Calculated properties

| formula | space group | case | functional | remark | result | expt. |
|---|---|---|---|---|---|---|
| molybdenite (molybdenum disulfide) | P63/mmc, hexagonal | P-on-Mo substitution | HSE06 | further charges may be stable; this method failed its lab check on such levels | acceptor ionization energy (0/1-) 0.40 eV; (0/1-) charge transition level below the CBM 0.93 eV | - |
| Ca3Cu2Zn2P4 | P-3m1, trigonal | - | HSE06 with spin–orbit coupling | - | σ/τ (undoped, 300 K) 1.2e-05 ×10¹⁸ per Ω m s | - |
| Zr2VAu | P4/mmm, tetragonal | - | r2SCAN with spin–orbit coupling | - | Zr orbital moment for magnetization along the c axis -0.001 μB | - |
| Cu2AuBr8 | C2/m, monoclinic | Au-197 Mossbauer data | r2SCAN+rVV10 | - | gold quadrupole splitting Δ -0.65 mm/s; electric field gradient V_zz at Au -6.10 ×10²¹ V/m²; EFG asymmetry (Au) 0.02 | - |
| IrPd3Sn4 | Pm | - | r2SCAN | - | electric field gradient V_zz at Ir -6.79 ×10²¹ V/m²; EFG asymmetry (Ir) 0.90; magnitude of the Ir quadrupole coupling constant 134 MHz; maximum iridium nuclear quadrupole resonance (NQR) frequency 75.4 MHz | - |
| TaPt | P4/mmm, tetragonal | - | r2SCAN | - | electric field gradient V_zz at Ta 5.30 ×10²¹ V/m²; magnitude of the Ta quadrupole coupling constant 406 MHz; maximum tantalum nuclear quadrupole resonance (NQR) frequency 87.1 MHz; electric field gradient V_zz at Pt -19.5 ×10²¹ V/m²; EFG asymmetry (Pt) 0.00 | - |
| PtSi3P2 | P1, triclinic | - | GW (G0W0@r2SCAN) | - | computed E_g 1.00 eV | - |
| TlMnCrI6 | P312, trigonal | - | r2SCAN with spin–orbit coupling | - | magnetocrystalline anisotropy K -0.54 MJ/m³; E_MCA -0.58 meV per magnetic atom | - |
| Ge3Si2O(PO4)6 | P-31c, trigonal | valence-band holes | r2SCAN with spin–orbit coupling | The holes are so heavy that they may hop rather than move in bands, which the calculation assumes | thermoelectric power (TEP) at room temperature with doping of 1e+21 per cubic centimetre 155 μV/K | - |
| CrCo4Al5 | P4/mmm, tetragonal | - | r2SCAN with spin–orbit coupling | - | Cr orbital moment for magnetization along the c axis -0.007 μB; orbital moment μ_L of Cr for spins parallel to the a axis -0.011 μB | - |
| BaBiF6 | P42/mcm | - | r2SCAN | - | mean atomic volume 18.0 A^3/atom | - |
| GdV(PO4)2 | C2, monoclinic | - | r2SCAN+U | - | RMS atomic displacement (Gd, a axis, 298 K) 0.086 Å; b-axis RMS displacement of Gd at 298 K 0.081 Å; Gd c-axis RMS displacement at 298 K 0.064 Å; RMS atomic displacement (V, a axis, 298 K) 0.068 Å; b-axis RMS displacement of V at 298 K 0.069 Å; V c-axis RMS displacement at 298 K 0.062 Å | - |
| CsPrHgSe3 | Cmcm, orthorhombic | - | r2SCAN+rVV10 | - | magnitude of the Hg quadrupole coupling constant 180 MHz; maximum mercury nuclear quadrupole resonance (NQR) frequency 90.9 MHz | - |
| TiO2(110) (rutile type)/Rh(111) interface | - | - | r2SCAN+rVV10 | this method failed a lab check: a work of adhesion's change between two substrates | interfacial cleavage energy 1.02 J m-2; adhesion energy W_ad (capped at twice the metal's surface energy) 1.02 J m-2; contact angle 128 ° | - |
| Ti4Mn3Fe | P4/mmm, tetragonal | - | r2SCAN | - | Poisson ratio (ν) 0.24; B 99.1 GPa; universal anisotropy index A^U 0.17 | - |
| rhombohedral Y2Fe17N3 | R-3m | - | r2SCAN with spin–orbit coupling | - | Y orbital moment for magnetization along the c axis -0.010 μB; orbital moment μ_L of Y for spins parallel to the a axis -0.008 μB; orbital moment μ_L of N for spins parallel to the a axis 0.004 μB | - |
| SrCuOsO5 | C2/c | - | HSE06 | - | largest absolute integrated magnetization in any Os atomic sphere 0.84 μB; largest absolute integrated magnetization in any Cu atomic sphere 0.67 μB; largest absolute integrated magnetization in any O atomic sphere 0.11 μB | - |
| CaAuIn4 | Pmma, orthorhombic | - | r2SCAN | - | magnitude of the Au quadrupole coupling constant 279 MHz; maximum gold nuclear quadrupole resonance (NQR) frequency 150 MHz | - |
| Ca2NbO4 | Pbam, orthorhombic | - | r2SCAN | - | stiffness matrix element C11 284 GPa; stiffness matrix element C12 111 GPa; stiffness matrix element C13 81.2 GPa; stiffness matrix element C22 204 GPa; stiffness matrix element C23 90.3 GPa; stiffness matrix element C33 244 GPa | - |
| Ti3Co2Au | P4/mmm, tetragonal | - | r2SCAN with spin–orbit coupling | - | magnetocrystalline anisotropy K 1.09 MJ/m³; E_MCA 0.30 meV per magnetic atom; anisotropy field B_a 7.9 T; dimensionless magnetic hardness (κ) 3.37; theoretical limit of the magnetic energy product (BH)_max 24 kJ/m³ | - |
| KLi6BiO6 | R-3m, rhombohedral | valence-band holes | HSE06 with spin–orbit coupling | - | thermoelectric power (TEP) at 600 K with doping of 1e+18 per cubic centimetre 791 μV/K; thermoelectric power (TEP) at 600 K with doping of 1e+19 per cubic centimetre 592 μV/K; thermoelectric power (TEP) at 600 K with doping of 1e+20 per cubic centimetre 394 μV/K; thermoelectric power (TEP) at 600 K with doping of 1e+21 per cubic centimetre 199 μV/K | - |
| CaLa2Co | R3m | - | r2SCAN | - | net magnetic moment μ 0.00 μ_B/atom | - |
| Zr2Ir2Sn | P4/mbm, tetragonal | Ir-193 Mossbauer data | r2SCAN | - | iridium quadrupole splitting Δ 2.74 mm/s; electric field gradient V_zz at Ir 15.4 ×10²¹ V/m²; EFG asymmetry (Ir) 0.99 | - |
| Fe2IrZn | P4/mmm | - | r2SCAN | - | EFG asymmetry (Fe) 0.11; electric field gradient V_zz at Ir -17.7 ×10²¹ V/m²; EFG asymmetry (Ir) 0.00; magnitude of the Ir quadrupole coupling constant 349 MHz; maximum iridium nuclear quadrupole resonance (NQR) frequency 175 MHz | - |
| CdAlAsSe | R3m, rhombohedral | Al vacancy | HSE06 | - | (3+/1+) charge transition level above the VBM 0.50 eV; (3+/1+) charge transition level below the CBM 1.51 eV; (1+/0) charge transition level above the VBM 0.98 eV; donor ionization energy (1+/0) 1.03 eV | - |
| Ta4Nb3 | R-3m, rhombohedral | - | r2SCAN | - | lowest plasmon frequency 13.75 eV; width of the hyperbolic region 0.00 eV | - |
| RaPbSi2O6 | Cmcm, orthorhombic | at T = 300 K | r2SCAN | - | median relaxation time τ of the heat carriers in the direction of maximum thermal conductivity 1.0 ps | - |
| Si2CN4(100) (Aea2) grown on PbSe(110) (Fm-3m) | - | - | r2SCAN+rVV10 with HSE06 band edges | this method missed its lab check | CBO (Si2CN4 − PbSe) 3.58 eV | - |
| Gd6IrO12 | R-3 | - | r2SCAN | - | electric field gradient V_zz at Ir 8.24 ×10²¹ V/m²; EFG asymmetry (Ir) 0.00 | - |
| FeNiIr4Ga2 | P4/mmm, tetragonal | - | r2SCAN with spin–orbit coupling | - | Fe orbital moment for magnetization along the c axis 0.087 μB; Ni orbital moment for magnetization along the c axis -0.005 μB; Ir orbital moment for magnetization along the c axis 0.075 μB; orbital moment μ_L of Fe for spins parallel to the a axis 0.072 μB; orbital moment μ_L of Ni for spins parallel to the a axis -0.003 μB; orbital moment μ_L of Ir for spins parallel to the a axis 0.073 μB | - |
| gallium arsenide | - | Fe-on-Ga substitution | HSE06 | - | acceptor ionization energy (0/1-) 0.37 eV; (0/1-) charge transition level below the CBM 0.98 eV | GaAs (F-43m): defect level above the valence band 0.52 eV (for Fe, acceptor, 0/-, Ga site), defect level below the conduction band 0.85 eV (for Fe, 218 K, acceptor, substitutional, DLOS) |
| amorphous Si40N40O20 | - | Ag-on-Si substitution, site-to-site average | HSE06 | this method failed its lab check in oxides; a learned potential made the glass | (1-/2-) charge transition level above the VBM 2.67 eV; (1-/2-) charge transition level below the CBM 2.02 eV | - |